Task: estimate the DFT-PBEsol result for PbLuMn2Te8 (P4mm) (wavelength: 633, thickness: 10).
Answer: a* minus b* in the CIE L*a*b* colour space 9.0

Q: What does DFT-r2SCAN give for BaLaThTe3 (P3m1) (wavelength: 633, thickness: 10)?
A: The a* minus b* in the CIE L*a*b* colour space is -11.

Task: estimate the r2SCAN+rVV10 result for CoNiGa2 (Fm-3m).
Answer: a* minus b* in the CIE L*a*b* colour space 1.0

Q: What does DFT-PBEsol give for Mg3Hf2N4 (R-3m) (wavelength: 633, thickness: 10)?
A: The a* minus b* in the CIE L*a*b* colour space is 19.

Task: estimate the DFT-r2SCAN result for La2YPo3 (P-3m1).
Answer: a* minus b* in the CIE L*a*b* colour space 21

Q: What does r2SCAN+rVV10 give for La4Se3S (Pm-3m)?
A: The a* minus b* in the CIE L*a*b* colour space is 2.0.

Task: estimate the DFT-r2SCAN result for Li2BaNd2Sc2Te6 (R-3m).
Answer: a* minus b* in the CIE L*a*b* colour space 31

Q: What does DFT-r2SCAN give for Li4CuAl4Si3 (P-43m)?
A: The a* minus b* in the CIE L*a*b* colour space is 28.